| compound | space group | case | theory | result | experiment |
|---|---|---|---|---|---|
| monoclinic CoNbO$_4$ | C2/m, monoclinic | - | r2SCAN+rVV10 | lattice thermal conductivity along the a axis at 300 K from the Boltzmann transport equation with r2SCAN 23.77 W m⁻¹ K⁻¹; lattice thermal cond. κ$_{latt}$ ∥ b (T = 300 K, r2SCAN, Boltzmann eq.) 31.90 W m⁻¹ K⁻¹; κ$_L$ along c at 300 K (r2SCAN-BTE) 24.69 W m⁻¹ K⁻¹; phonon mean free path at 50% cumulative lattice thermal conductivity at 300 K (BTE, r2SCAN) 105.8 nm; r2SCAN-BTE orientationally averaged lattice thermal conductivity at 300 K in the isotopically pure limit 26.82 W m⁻¹ K⁻¹; four-phonon contribution to the total scattering rate of heat-carrying phonons at 300 K (BTE, r2SCAN) 2.5 % | - |
| YFeCo3B | P6/mmm | - | r²SCAN | cell volume per atom 12.6 Å³/atom | - |
| Ba8In8O19 | Cm | - | r2SCAN, without spin-orbit coupling, over all directions | electron band mass 0.55 m_0 | - |
| CaAl2Si2-type BaCd2As2 | P-3m1 | - | r²SCAN | incompressibility 50 GPa | - |
| MgCO3 | R-3c | temperature: 300 | Boltzmann equation in PET-OMat, on a structure that the potential relaxed and DFT didn't | MLIP-BTE ⟨κ$_{lat}$⟩ at 300 K 14.79 W m⁻¹ K⁻¹; lattice thermal conductivity along the most conductive direction at 300 K from the Boltzmann transport equation with a machine-learned potential 14.95 W m⁻¹ K⁻¹; Boltzmann-transport lattice thermal conductivity κ$_l$ along the poorest-conducting direction at 300 K from a machine-learned force field 14.71 W m⁻¹ K⁻¹; max-to-min anisotropy ratio of the phonon thermal conductivity at 300 K from BTE calculations with a machine-learned force field 1.02; average isotopically pure lattice thermal conductivity at 300 K (BTE, machine-learning potential) 15.16 W m⁻¹ K⁻¹; average fractional linewidth Γ/ω at T = 300 K from the phonon BTE with an ML potential 1.08 % | thermal conductivity = 5.83 W/(m K) (magnesite) |
| tetragonal Li$_2$SrBi$_2$ | P4/nmm, tetragonal | - | r²SCAN | formation enthalpy -0.76 eV per atom | - |
| cotunnite HfO$_2$ | - | - | r²SCAN | calculated band-gap energy 3.97 eV | HfO2 (phase not stated): band gap = 5.8 eV |
| Cu3TaTe2S2 | Cmm2 | - | Boltzmann equation in r2SCAN | relative coherence contribution to the lattice thermal conductivity at 300 K (BTE, r2SCAN) 0.99 %; r2SCAN Boltzmann-transport lattice thermal conductivity anisotropy (highest/lowest direction) at 300 K 1.19; 300 K lattice thermal conductivity (LTC) in the lowest-κ direction from r2SCAN Boltzmann transport calculations 4.26 W m⁻¹ K⁻¹; mean phonon Γ/ω (r2SCAN, 300 K) 2.0 %; direction-averaged lattice contribution to the thermal conductivity at 300 K from Boltzmann transport theory at the r2SCAN level 4.70 W m⁻¹ K⁻¹ | - |